{"compound": "Ca2O6WZn", "space_group": "Fm-3m", "method": "DFT-PBEsol", "arithmetic mean of the Voigt and Reuss shear moduli [GPa]": 51.94, "VRH Young's modulus [GPa]": 140.4, "c11 [GPa]": 254.1, "c12 [GPa]": 109.3, "c44 [GPa]": 41.48}
{"compound": "B2TiV", "space_group": "Amm2", "method": "PBEsol+DMFT", "highest long-lived on-site d-electron moment in the paramagnetic (PM) phase [μB]": 0.165, "highest instantaneous on-site magnetic moment of the d electrons [μB]": 1.798, "quasiparticle mass renormalisation": 1.184}
{"compound": "O8TiVW2", "space_group": "Cmmm", "method": "HISS", "remark": "not the ground state", "maximum spin magnetic moment on a single atom [μB]": 1.616}
{"compound": "SeTeZr", "space_group": "I2_12_12_1", "system": "+1% uniaxial strain along [010], other dimensions held", "method": "hybrid DFT (HSE06)", "photon energy at which the absorption coefficient reaches 10 μm⁻¹ [eV]": 2.345, "R at 589 nm [%]": 25.93, "real part of the complex refractive index at 589 nm": 3.071, "imaginary part of the refractive index at 589 nm": 0.099, "real part of the complex refractive index at 193 nm": 1.439, "imaginary part of the refractive index at 193 nm": 1.288}
{"compound": "Co2FeGa3", "space_group": "P4/mmm", "system": "+1% biaxial strain in the (001) plane", "method": "DFT-PBEsol", "strain perpendicular to the (001) plane [%]": -0.997}
{"compound": "V2MoCoIr2Si3", "space_group": "Amm2", "method": "r2SCAN-L", "DOS within ~0.2 eV of E_F [states/eV per atom]": 0.777, "spin polarization around the Fermi energy [%]": 22.30, "maximum spin magnetic moment on a single atom [μB]": 1.253}
{"compound": "GeLiP", "space_group": "R3m", "method": "DFT (r2SCAN)", "average volume per atom [Å^3/atom]": 18.9}
{"compound": "MgSTe3Zn3", "space_group": "Amm2", "system": "-2% uniaxial strain along [100]", "method": "hybrid DFT (HSE06)", "calculated band gap [eV]": 1.31}
{"compound": "Co2Pd5Sn", "space_group": "I4/mmm", "method": "DFT (LDA)", "calculated band gap [eV]": 0.00}
{"compound": "AlGaIn2Sb4", "space_group": "Amm2", "method": "MACE-MPA-0 (machine-learned potential)", "Debye characteristic temperature from elastic data [K]": 208.5}
{"compound": "Ca2Cl3Cs2FH2", "space_group": "Cmcm", "method": "r2SCAN+SOC", "formation enthalpy [eV/atom]": -2.08}
{"compound": "Sc3CoIn2", "space_group": "P4/mmm", "system": "at 15 GPa", "method": "TASK", "net spin moment [μB per atom]": 0.00}
{"compound": "OSc3Ti", "space_group": "Pm-3m", "method": "MGGAC", "remark": "not the ground state", "net spin moment [μB per atom]": 0.69}
{"compound": "AsNSc2", "space_group": "R-3m", "method": "DFT (LDA)", "calculated band gap [eV]": 0.00}
{"compound": "Au2Cr", "space_group": "Pnma", "system": "at 6 GPa", "method": "PBEsol+DMFT", "highest long-lived on-site d-electron moment in the paramagnetic (PM) phase [μB]": 4.291, "highest instantaneous on-site magnetic moment of the d electrons [μB]": 4.382}
{"compound": "Al4AsP2Sb", "space_group": "P3m1", "method": "DFT (LDA)", "average volume per atom [Å^3/atom]": 22.5}